DFT results

## Fe2 Ge2 Mn3 Si1 (Cm, #8)
r2SCAN results
V/N: 13.7 Å³ per atom